Calculations on the reaction C (second layer) + Si (top layer) → C (top layer) + Si (second layer) (direct exchange between the top two layers; the two bonded atoms swap places directly, with no adatom or vacancy to help) on clean Si(001)-2×1 (2.36 nm² cell) with r²SCAN+rVV10 (remark: a bare dimer is flat rather than buckled in some state; a structure isn't fully relaxed; its electronic state is in doubt; the reference surface relaxed to a lower form) yield a zero-point correction to the activation barrier of -0.02 eV. With r²SCAN+rVV10, we obtain for the etch step *TiBr3 + *Br → TiBr4(g) (the Ti is an adatom, and takes Br from the terrace) on Ti(0001) with 3.4 Br/nm² on the terrace (cell area 1.19 nm²) (remark: r2SCAN+rVV10's magnetism here may be an artefact; the saddle may be that of another motion) a zero-point correction to the activation barrier (from an intermediate) of 0.00 eV. With r²SCAN+rVV10, we obtain for the reaction Mg-O-H* + TiCl4 → Mg-O-TiCl3* + HCl (next cycle's ligand exchange; following O-H* + MgCp2 → O-Mg(C5H5)* + CpH and then O-Mg(C5H5)* + H2O → O-Mg(OH)* + CpH; the grafted Mg is bonded to two O and one OH of the surface) on α-cristobalite SiO2(101) with 4.9 single silanols per nm² (1.63 nm² cell) (remark: other bonds change too; the reference surface relaxed to a lower form; the starting fragment isn't quite the equation's) a zero-point correction to the activation barrier (from the adsorbed state) of -0.09 eV. Calculations on the etch step (*Ge)GeBr3 + Br(g) → *Ge• + GeBr4(g) (Br• breaking the last Ge-Ge back bond; once the site has reacted with 2 HBr) on Ge(100)-(2×1) slab fully H-capped at the dimers, one H per dimer atom (cell area 1.28 nm²) with r²SCAN+rVV10 (remark: its electronic state is in doubt) yield a zero-point correction to the activation barrier (from the start of the path) of -0.01 eV.